* TiMo3 [Pm-3n]: MACE-MPA-0 (machine-learned potential) average volume per atom 16 Å³/atom
* Mn₃Co₂Ni₇ [P2/m, #10]: MACE-MPA-0 (machine-learned potential) average volume per atom 11 Å³/atom